{"formula": "low-density a-InGaZnO4 (ρ = 5.24 g/cm³)", "case": "In atom (bonded to 6 O at 2.12 to 2.29 Å), defect-free, melt-quenched sample 7", "xc": "r²SCAN", "remark": "such values missed their lab check, which had only other elements; a learned potential made the glass", "¹¹⁵In quadrupolar coupling constant C_Q [MHz]": 181, "asymmetry parameter η of the electric field gradient tensor": 0.86}
{"formula": "clean AlN(10-10)", "case": "reaction GaCH3(g) → GaCH3* (adsorption of a growth species), 1.23 nm² cell", "xc": "ωB97M-V//r²SCAN+rVV10", "remark": "not checked against measurements", "adsorbate binding energy Eb (negative if bound) [eV]": -2.26}
{"formula": "Ru grown pseudomorphically on V(110)", "xc": "r²SCAN+rVV10", "remark": "this method missed its lab check on wetting; the program warned about an electronic state; the slab's magnetism may be an artefact", "incremental formation energy per atom of layer 1 vs. unstrained bulk metal (negative values indicate wetting) [eV]": -0.34, "surface energy change Δγ at 1 ML, with the film metal referenced to its bulk [J/m2]": -0.86, "first-layer binding energy per atom with respect to isolated gas-phase atoms (positive if bound) [eV]": 7.01}
{"formula": "wurtzite AlN with Zn on 8.33% of the cation sites and Si on 8.33% of the cation sites", "case": "(0001) film at -1% biaxial strain, one quasi-random Al40Zn4Si4N48 cell, lowest unconstrained path found for polarization reversal in 48 formula units", "xc": "r²SCAN+rVV10", "V‡ per cation site [Å³]": 20.83, "c/a at the transition state": 1.663, "theoretical energy band gap (at the transition state) [eV]": 3.64}
{"formula": "prereaction complex for the ligand exchange MoOCl3(g) + AlH(CH3)2(g) → MoH(O)Cl2(g) + Al(CH3)2Cl(g)", "case": "2S+1 = 2", "xc": "ωB97X-D3(BJ)", "ΔS with respect to the free reactants at 298 K and 1 bar [J/(mol K)]": -193.9, "Mo–Al distance for the extra bond between the two reactants [Å]": 2.77, "Mo-Al MBO (additional reactant–reactant bond)": 0.22, "O–Al distance for the extra bond between the two reactants [Å]": 1.93, "O-Al MBO (additional reactant–reactant bond)": 0.53, "sum of Hirshfeld charges on the atoms of the first reactant [e]": -0.07}
{"formula": "rock-salt magnesium oxide", "case": "native oxygen interstitial (O_i), most stable configuration of each charge state", "xc": "r²SCAN", "remark": "not checked against measurements", "(+/0) charge transition level above the VBM [eV]": 0.09, "pressure coefficient of the (+1/0) transition level relative to the valence band maximum [meV/GPa]": 2, "pressure coefficient of the (+1/0) transition level relative to the conduction band, as depth below the CBM [meV/GPa]": 59}
{"formula": "SiF4 adsorbed on the Si-terminated (10-11) surface of hexagonal MoSi2", "xc": "rev-vdW-DF2", "longest F–Si bond in the adsorbed species [Å]": 1.58}
{"formula": "gas-phase reaction AsCl2(NH2) → AsCl2 + NH2", "xc": "PBE0-D3(BJ)", "remark": "not checked against measurements", "enthalpy of bond dissociation at 298 K [kJ mol⁻¹]": 284.5, "ΔS of reaction at T = 298 K and p = 1 bar [J/(mol K)]": 154}
{"formula": "non-crystalline In-Zn oxide of metal composition In:Zn = 1:3", "case": "Zn atom (bonded to 4 O at 1.98 to 2.15 Å), defect-free, melt-quenched sample 1", "xc": "r²SCAN with semicore states", "remark": "such values missed their lab check; a learned potential made the glass", "⁶⁷Zn C_Q [MHz]": 18.1}
{"formula": "isolated Pt atom on free-standing monolayer 1H-MoS2 stretched biaxially by 6%, with two closest-spaced S vacancies on opposite faces", "case": "at its adsorption site", "xc": "r²SCAN+rVV10", "remark": "this method missed its lab check", "atom–sheet distance, measured from the sheet's mid-plane [Å]": 0.47}
{"formula": "hydroxylated α-cristobalite SiO2(101) (single silanols, 4.9 OH/nm²)", "case": "C atom (in C2F4; bonded to 2 F and C, and to Si of the surface) of reacted C2F4 (turned into C2HF4O (with OH from the slab, on Si)), 0.61 nm⁻² coverage", "xc": "HSE06 ΔSCF on r²SCAN+rVV10 geometries", "remark": "not checked against measurements; other products may be lower", "C 1s XPS chemical shift referenced to the C atom bonded to C and 2 F in the free C2F4 molecule [eV]": -1.49}
{"formula": "cubic yttria", "case": "native oxygen interstitial (O_i), charge +1, spin 1/2, about C1 symmetry, nucleus: O with 4 Y at 2.25 to 2.32 Å, 2.75 Å from the atom with the most spin", "xc": "r²SCAN on HSE06 geometries", "remark": "in a test radical the isotropic part was over 25% off the all-electron value", "¹⁷O isotropic hyperfine coupling constant [MHz]": -3.68, "axial component of the ¹⁷O hyperfine tensor, (A∥ − A_iso)/2 [MHz]": -5.84}